First-principles data

adsorbed CCCCC on Al-terminated Al3Ti(110) / rev-vdW-DF2 / shortest C–Al bond length between adsorbate and surface: 1.88 Å / shortest C–Ti bond length between adsorbate and surface: 2.08 Å / longest C-C bond length in the adsorbate: 1.47 Å
CH adsorbed on Al-terminated γ-TiAl(110) / rev-vdW-DF2 / shortest C–Al bond length between adsorbate and surface: 2.07 Å / shortest C–Ti bond length between adsorbate and surface: 2.14 Å / d_C–H of the adsorbed species: 1.11 Å
CH3CC on the Al/Sc-terminated (111) surface of Al3Sc / rev-vdW-DF2 / shortest C–Al bond length between adsorbate and surface: 1.96 Å / shortest C–Sc bond length between adsorbate and surface: 2.35 Å / longest C-C bond length in the adsorbate: 1.52 Å / longest intra-adsorbate C-H bond length: 1.11 Å
CH3C(CH)NH2 on the Al/Ni-terminated (110) surface of NiAl / rev-vdW-DF2 / shortest C–Al bond length between adsorbate and surface: 1.98 Å / shortest C–Ni bond length between adsorbate and surface: 2.08 Å / shortest N–Al bond length between adsorbate and surface: 2.04 Å / longest C-C bond length in the adsorbate: 1.51 Å / d_C–N of the adsorbed species: 1.49 Å
CH3CHCHN(CH3)CH3 adsorbed on the Al-terminated θ-CuAl2(001) surface / rev-vdW-DF2 / shortest C–Al bond length between adsorbate and surface: 2.02 Å / shortest N–Al bond length between adsorbate and surface: 2.08 Å / longest C-C bond length in the adsorbate: 1.54 Å / longest intra-adsorbate C-N bond length: 1.53 Å
adsorbed HCO on Al-terminated RuAl(100) / rev-vdW-DF2 / shortest C–Al bond length between adsorbate and surface: 2.05 Å / shortest O–Al bond length between adsorbate and surface: 1.92 Å / d_C–H of the adsorbed species: 1.10 Å / d_C–O of the adsorbed species: 1.54 Å
CH3 on amorphous Al2O3 with 7.2 OH/nm², intact molecule, surface coverage 0.90 nm^-2 / r2SCAN+rVV10 (remark: one small patch, and a learned potential made the glass; the surface is metastable, as it has a lower form) / shortest bond from adsorbate C to surface Al: 2.62 Å / largest C-H bond length change, adsorbed minus free molecule: 0.004 Å
CHCHCHCHCH on the Al/Rh-terminated (110) surface of RhAl / rev-vdW-DF2 / shortest C–Al bond length between adsorbate and surface: 1.99 Å / shortest C–Rh bond length between adsorbate and surface: 2.17 Å / longest C-C bond length in the adsorbate: 1.46 Å
adsorbed CCC on Al-terminated Al3Ta(110) / rev-vdW-DF2 / shortest C–Al bond length between adsorbate and surface: 1.98 Å / shortest C–Ta bond length between adsorbate and surface: 2.39 Å / C–C bond length in the adsorbate: 1.32 Å
Cp adsorbed on Al/Co-terminated CoAl(110) / rev-vdW-DF2 / shortest C–Al bond length between adsorbate and surface: 2.11 Å / shortest C–Co bond length between adsorbate and surface: 2.10 Å / longest C-C bond length in the adsorbate: 1.50 Å
adsorbed CO on bare Al(111), intact molecule, surface coverage 0.91 nm^-2 / vdW-DF2 / shortest bond from adsorbate C to surface Al: 2.06 Å